Calculated properties

With r2SCAN+rVV10, we obtain for a MgO (100)/SiC (110) (F-43m) junction an ideal work of separation (W_sep) of 1.85 J m-2, a smallest cross-interface atomic separation of 1.74 Å and an interface dipole (ID) of -2.40 eV.
With r2SCAN+rVV10, we obtain for a HfN (100)/hexagonal BN (0001) junction (remark: this method failed a lab check: work of separation) an ideal work of separation (W_sep) of 0.539 J m-2.
With r2SCAN+rVV10, we obtain for an Ag (110)/YNbO4 (010) junction (remark: this method failed a lab check: work of separation) an ideal work of separation (W_sep) of 0.555 J m-2.
With r2SCAN+rVV10, we obtain for a Re (0001)/Er2O2Se (0001) junction (remark: this method failed a lab check: work of separation) an ideal work of separation (W_sep) of 1.57 J m-2.
Calculations on a SrRuO3 (010)/SiS2 (010) junction with r2SCAN+rVV10 (remark: this method failed a lab check: work of separation) yield an ideal work of separation (W_sep) of 0.831 J m-2.
Calculations on an In2Si2O7 (110)/Ar (111) junction with r2SCAN+rVV10 yield an ideal work of separation (W_sep) of 0.147 J m-2, a smallest cross-interface atomic separation of 3.11 Å and an interface dipole (ID) of 0.230 eV.
With r2SCAN+rVV10, we obtain for a BaSnO3 (110)/Ge (110) junction, fit 2 an ideal work of separation (W_sep) of 1.68 J m-2, a smallest cross-interface atomic separation of 1.87 Å and an interface dipole (ID) of -0.0913 eV.
Calculations on a tetragonal BaTiO3 (110)/BeS (110) junction with r2SCAN+rVV10 yield an ideal work of separation (W_sep) of 1.22 J m-2, a smallest cross-interface atomic separation of 1.57 Å and an interface dipole (ID) of -2.02 eV.
Calculations on an InGaO3 (0001)/FeP2 (001) junction with r2SCAN+rVV10 yield an ideal work of separation (W_sep) of 1.51 J m-2, a smallest cross-interface atomic separation of 1.58 Å and an interface dipole (ID) of -0.0823 eV.
With r2SCAN+rVV10, we obtain for Fm-3m DyH2(111) on P42/mnm Ti2N(210) an ideal work of separation (W_sep) of 2.03 J m-2, a smallest cross-interface atomic separation of 1.94 Å and a ΔΦ (film relative to the substrate) of -1.02 eV.
Calculations on an Al (110)/rhombohedral InSe (0001) junction with r2SCAN+rVV10 (remark: this method failed a lab check: work of separation) yield an ideal work of separation (W_sep) of 0.325 J m-2.
Calculations on a V3B2 (100)/CdSnP2 (100) junction with r2SCAN+rVV10 (remark: this method failed a lab check: work of separation) yield an ideal work of separation (W_sep) of 3.24 J m-2.
With r2SCAN+rVV10, we obtain for an YN (100)/t-ZrO2 (001) junction an ideal work of separation (W_sep) of 1.79 J m-2, a smallest cross-interface atomic separation of 2.19 Å and an interface dipole (ID) of -1.92 eV.
With r2SCAN+rVV10, we obtain for a Fe (110)/CuInSe2 (110) junction (remark: this method failed a lab check: work of separation) an ideal work of separation (W_sep) of 1.98 J m-2.
With r2SCAN+rVV10, we obtain for a TaSi2 (10-10)/Hf5Te4 (100) junction an ideal work of separation (W_sep) of 1.47 J m-2, a smallest cross-interface atomic separation of 2.61 Å and a ΔΦ (film relative to the substrate) of 0.393 eV.
Calculations on a SrSn (010)/Au (111) junction, fit 2 with r2SCAN+rVV10 yield an ideal work of separation (W_sep) of 1.55 J m-2, a smallest cross-interface atomic separation of 2.82 Å and a ΔΦ (film relative to the substrate) of -3.09 eV.